Crystal	Symmetry	System	Theory	Remark	Result
tetragonal AgPbSeF	P4/nmm, No. 129	-	r²SCAN	-	energy of formation -1.2 eV/atom
tetragonal CaPt7Sb2P2	I4/mmm, No. 139	neutral antimony-site vacancy (V_Sb), supercell size: 24 atoms	r²SCAN	-	mean outward shift of the defect site's first shell of neighbours 0.010 Å; largest shift of a host atom 0.088 Å
monoclinic Cd2Ge2As3P	C2, No. 5	-	r²SCAN	-	hole mass (harmonic mean over directions) 0.069 m_e; median energy of the optical transitions 3.380 eV; energy of mixing from CdGeP2 and CdGeAs2 in the I-42d structure 2.655 meV/atom
orthorhombic TiSnSb	Fddd, No. 70	(010) surface plane, 12.1 Å thick film	LDA	doubtful: it includes the strain energy of another functional's geometry	surface energy 1.2 J/m2
tetragonal CdHgZn2S4	I-4, No. 82	-	r²SCAN	-	volume 22 Å³/atom
Sr3Cu2AgZn3	P-62c	-	HSE12s	-	density of states within about 0.4 eV of the Fermi level 0.516 states/eV per atom
hexagonal K4Na2AsBi	P-6m2, No. 187	selenium substituting for arsenic (Se_As), 1/4 substitution	HSE06	doubtful	net spin moment of the cell 1 μB
tetragonal Sc4IrBi2	I4/mcm, No. 140	(100) surface plane, 11.0 Å thick film	HSE12	-	calculated band gap 0.0 eV
MnPd9Ni2	P4/mmm	neutral Mn-on-Ni antisite, 48-atom cell	r²SCAN	-	density of states within about 0.4 eV of the Fermi level 0.956 states/eV per atom; spin polarisation near the Fermi level -45.12 %; net spin moment of the cell 39.19 μB; largest spin moment on one atom 4.236 μB
Ni8SnAs2	P-1	(100) surface, 12.3 Å film	r²SCAN	-	mean distance to the nearest neighbour 2.335 Å; distance between the film's outermost nuclei 11.35 Å; shortest distance between two atoms 2.249 Å
Cd2Zn3S4Se	I-4m2	(100) surface, 5.9 Å film	HSE06	-	calculated band gap 2.8 eV
tetragonal Sr2Pt3AuAs4	P-4m2, No. 115	-	r²SCAN	-	density of states within about 0.4 eV of the Fermi level 0.368 states/eV per atom
wurtzite-derived Zn2PN3	-	-	PET-OMAD-S (machine-learned potential)	-	volume 10 Å³/atom
monoclinic Zn3S2Se	Pm, No. 6	indium substituting for zinc (In_Zn) (site 4 of 6), 1/12 substitution	LDA	-	calculated widest gap near the Fermi level 1.004 eV; calculated gap between filled and empty levels 0.000 eV
hexagonal AgIn	P6/mmm, No. 191	-	HSE06	-	density of states within about 0.4 eV of the Fermi level 0.317 states/eV per atom
trigonal SrCuTeO6	P312, No. 149	-	PBEsol+DMFT	-	largest lasting moment of a d shell in the paramagnet 0.281 μB; largest instantaneous moment of a d shell 0.988 μB
wurtzite InN	P63mc	Mo substituting for In, 1 in 18	PBEsol	-	substitution energy 0.6 eV
orthorhombic Mn2FePt2Ni7	Cmmm, No. 65	neutral nickel on the manganese site (Ni_Mn), pure-element reservoirs, 24-atom supercell	HSE06	doubtful: it includes the strain energy of another functional's geometry	defect formation energy 0.9 eV
SrIrNiSb2	P4/nmm	(100) surface, 13.6 Å film	r²SCAN	-	mean distance to the nearest neighbour 2.667 Å; distance between the film's outermost nuclei 12.11 Å; shortest distance between two atoms 2.444 Å
SrHf3As4	P63/mmc	-	PBEsol	-	density of states within about 0.4 eV of the Fermi level 0.351 states/eV per atom
monoclinic PtPd6Ag2	C2/m, No. 12	(100) surface plane, 16.6 Å thick film	TM	-	work function 4.7 eV
Si2Se	-	sulfur substituting for selenium (S_Se) in a sheet, 1/16 substitution	LDA	-	calculated gap between filled and empty levels 0.032 eV
orthorhombic Nb5Cr	Cmmm, No. 65	(010) surface plane, 20.0 Å thick film	rVV10	doubtful: it includes the strain energy of another functional's geometry	surface energy 2.2 J/m2
Cu2B2S3Se	C2	Pt substituting for Cu, 1 in 8	MACE-MPA-0+D3(BJ) (machine-learned potential)	-	substitution energy 0.8 eV